Computed values

compound	space group	theory	width of hyperbolic range [eV]	mean interband ε2 from 800 to 2500 nm
Hf2FeCo3	R-3m	r2SCAN meta-GGA	0.00	41
La8CoNi2Ir	P2/m	r2SCAN meta-GGA	0.00	36
ordered Sr0.5Ca0.5MgIn2	R-3m	r2SCAN meta-GGA	0.00	40
NiPtBi4	P21/c	r²SCAN+rVV10	0.00	62
La3P2S	Immm	r²SCAN+rVV10	0.00	0.28
Mn2Fe3Zn	P4/mmm	r2SCAN meta-GGA	0.00	51
SrYRh2In4	Amm2	r2SCAN meta-GGA	0.00	30
CaAu4Zn6	P-6m2	r2SCAN meta-GGA	0.00	62